crystal  system  method  remark  result
amorphous InGaZnO4 of low density (4.75 g/cm³)  O atom (bonded to 3 In; 3.14 Å from the defect) at an O vacancy (charge +2; the missing O was bonded to 2 In and 1 Zn; nearest metals In at 2.2 Å, Zn at 2.3 Å, In at 2.4 Å, Ga at 3.2 Å and In at 3.5 Å)  LAK on r2SCAN geometries  such values missed their lab check; a learned potential made the glass; includes a lasting rearrangement of the glass  C_Q(¹⁷O) 5.27 MHz
a-Ga-Zn-O (cation ratio Ga:Zn = 5:1)  O atom (bonded to 2 Ga and 1 Zn at 1.86 to 2.04 Å) (the lower in coupling of 2 such), no defects, quench #2  HSE06 on r2SCAN geometries  such values missed their lab check; a learned potential made the glass  C_Q(¹⁷O) 5.60 MHz
amorphous 1:3:6 indium-gallium-zinc oxide  O atom (of a hydroxyl; neighbours Zn at 2.08 Å (which has 5 O), Zn at 2.15 Å (5 O), In at 2.32 Å (6 O); H at 0.966 Å; 0.97 Å from the defect) at interstitial H (charge +1; as a hydroxyl; nearest metals Zn at 2.5 Å, Zn at 2.5 Å, Zn at 2.5 Å, In at 2.6 Å and Zn at 3.1 Å)  LAK on r2SCAN geometries  such values missed their lab check; a learned potential made the glass  C_Q(¹⁷O) -6.22 MHz; electric field gradient asymmetry parameter 0.54
amorphous Ga2O3  O atom (bonded to 3 Ga; 3.99 Å from the defect) at an O vacancy holding one H (charge +1; as H on metal; the missing O was bonded to 3 Ga; nearest metals Ga at 1.8 Å, Ga at 1.8 Å, Ga at 2.6 Å, Ga at 3.1 Å and Ga at 3.4 Å)  HSE06 on r2SCAN geometries  such values missed their lab check; a learned potential made the glass  C_Q(¹⁷O) 6.18 MHz